DFT results

ωB97X gives ordered Cd0.5Hg0.5S (space group R3m) (under biaxial strain of +1.5% in the (10-10) plane) a calculated Eg (direct) of 5.403 eV.
r2SCAN gives ordered In0.375Al0.625P0.125As0.875 (space group R3m) a direction-averaged hole mass mh (harmonic mean) of 0.251 mₑ.
PBEsol predicts that Co6PtRh (space group P-6m2) has an atomic volume of 11 A^3/atom.
SCAN+rVV10 predicts that Li3Ge (space group Fm-3m) has an atomic volume of 15 A^3/atom.
PET-OMat-S (machine-learned potential) predicts that MoRu3 (space group Pmm2) (uniaxial strain ∥ [010]: +2%, transverse dimensions constant) has a strain energy per atom of 8.386 meV per atom and a uniaxial stress (tension positive) of 9.211 GPa.
evGW@r2SCAN predicts that Al3B2As4Sb (space group Cm) has a calculated Eg (direct) of 1.769 eV.
LDA predicts that O6Pb2ScTa (space group I4/m) has a direction-averaged hole mass mh (harmonic mean) of 0.739 mₑ.
vdW-DF2 predicts that CuMnO2 (space group P-1) (uniaxially strained by -2% along [100]) has an average electron effective mass of 1.16 mₑ.
PET-OMat-S (machine-learned potential) gives AlNi6Te2 (space group I4mm) a lowest q = 0 optical phonon frequency ν_opt (minus sign if imaginary) of 74.08 cm⁻¹.
LDA predicts that Co5Mn4 (space group I4/mmm) has a total magnetic moment per atom of 2.2 μ_B/atom.
PET-MAD-S 1.6 (machine-learned potential) predicts that GeNb2 (space group I4/mmm) has an isotropic shear modulus μ (Hill approximation) of 63.58 GPa, a Hill Young's modulus EH of 168.6 GPa, a C11 of 235.9 GPa, a C12 of 146.7 GPa, a C13 of 97.65 GPa and a C33 of 293.2 GPa.
optB88-vdW gives TiSSe (space group Cm) (on the lattice of VSSe) a density of states within about 0.2 eV of the Fermi energy of 0.300 states/eV per atom.
r2SCAN predicts that Al5Cu3IrNi (space group Cm) (under +1.5% shear between [100] and [010]) has a calculated bandgap of 0.0 eV.
AM05 gives Mg5Sn3 (space group P4/mmm) a density of states within about 0.2 eV of the Fermi energy of 0.416 states/eV per atom.
r2SCAN predicts that PdSn4 (space group Ccce) (under biaxial strain of +1% in the (001) plane) (remark: doubtful) has a density of states within about 0.2 eV of the Fermi energy of 0.370 states/eV per atom and a strain energy per atom of 1.196 meV per atom.
HSE06 gives Mn3N2Sc8Sn (space group Amm2) a total magnetic moment per atom of 0.6 μ_B/atom.